Simulation summary

[HSE06] Rh3CoSb4S4 (space group R3, #146): ΔE_f = -0.68 eV atom⁻¹
[PET-MAD-S 1.6 (machine-learned potential)] Ca2AuGaSe4 (space group I-42m): ΔE_f = -1.15 eV atom⁻¹
[MACE-MPA-0 (machine-learned potential)] CdZnCu2La2 (space group P-3m1, #164): ΔE_f = -0.25 eV atom⁻¹
[r²SCAN] Sc5As4Se (space group I4/m, #87): ΔE_f = -1.70 eV atom⁻¹
[SCAN] NbMoWReSe8 (space group Pmm2) (remark: doubtful: it includes the strain energy of another functional's geometry): ΔE_f = -0.56 eV atom⁻¹
[HSE06] Ge3SiC2 (space group Cm) (remark: doubtful: it includes the strain energy of another functional's geometry): ΔE_f = 0.47 eV atom⁻¹
[HSE06] Ni5PtPdCo2 (space group P-1, #2), ordering with P-1 symmetry, 100% of pairs unlike (remark: doubtful: it includes the strain energy of another functional's geometry): ΔE_f = -0.21 eV atom⁻¹
[r²SCAN] NbHf2GeO8 (space group Cmmm, #65): ΔE_f = -3.07 eV atom⁻¹